DFT results

trigonal Ga3AsSb2 [P3m1], neutral Ga_i, 24 atoms per supercell, pure elements as reference
functional: LAK
remark: doubtful: it includes the strain energy of another functional's geometry
formation energy: 2.90 eV

α-Si3N4 [P31c], O substituting for N (site 2 of 4), 1 in 16
functional: RPBE
remark: doubtful: it includes the strain energy of another functional's geometry
substitution energy: 1.36 eV

W2SSe3 [C2/m], sheet, 1 layer
functional: PBE+D3(BJ)
cleavage energy: 0.57 J/m2

tetragonal ordered Mo0.5W0.5O3 [P4mm]
functional: r²SCAN
remark: doubtful: the cell and its end members may not have kept one structure
energy of mixing from WO3 and MoO3 in the P4/nmm structure: 3.086 meV/atom